Formula & Symmetry & Functional & Remark & Hole conductivity effective mass (directional harmonic mean) [m₀] \\
\hline
InN$_{2}$Sc & #47 & DFT-PBEsol & doubtful: two programs disagree under PBEsol & 0.451 \\